Simulation summary

formula	symmetry	theory	result
AgAu4Sn	C2/m	r²SCAN	Ag 4d partial density of states at the Fermi level per eV per Ag atom 0.045; Au 5d partial density of states at the Fermi level per eV per Au atom 0.064; Sn 5s partial density of states at the Fermi level per eV per Sn atom 0.065; Sn 5p partial density of states at the Fermi level per eV per Sn atom 0.36
ZrNbPd14	P4/mmm	r²SCAN	Zr 4d partial density of states at the Fermi level per eV per Zr atom 0.42; Nb 4d partial density of states at the Fermi level per eV per Nb atom 1.02; Pd 4d partial density of states at the Fermi level per eV per Pd atom 0.72
Sr3Bi4	Cmcm	r2SCAN+rVV10	Sr 4d partial density of states at the Fermi level per eV per Sr atom 0.16; Bi 6s partial density of states at the Fermi level per eV per Bi atom 0.022; Bi 6p partial density of states at the Fermi level per eV per Bi atom 0.31
Zr2Ru5SiB2	P4/mbm	r²SCAN	Zr 4d partial density of states at the Fermi level per eV per Zr atom 0.32; Ru 4d partial density of states at the Fermi level per eV per Ru atom 0.43; Si 3p partial density of states at the Fermi level per eV per Si atom 0.12; B 2p partial density of states at the Fermi level per eV per B atom 0.082
Ca5Rh2	C2/c	r²SCAN	Ca 3d partial density of states at the Fermi level per eV per Ca atom 0.34; Rh 4d partial density of states at the Fermi level per eV per Rh atom 0.21
YMg4Zn2	P4_2/mnm	r²SCAN	Y 4d partial density of states at the Fermi level per eV per Y atom 1.22; Zn 3d partial density of states at the Fermi level per eV per Zn atom 0.005
Hf2CuAl3	Cm	r²SCAN	Hf 5d partial density of states at the Fermi level per eV per Hf atom 0.71; Cu 3d partial density of states at the Fermi level per eV per Cu atom 0.11; Al 3p partial density of states at the Fermi level per eV per Al atom 0.13
NbPd6Al	P4/mmm	r²SCAN	Nb 4d partial density of states at the Fermi level per eV per Nb atom 0.54; Pd 4d partial density of states at the Fermi level per eV per Pd atom 0.086; Al 3p partial density of states at the Fermi level per eV per Al atom 0.33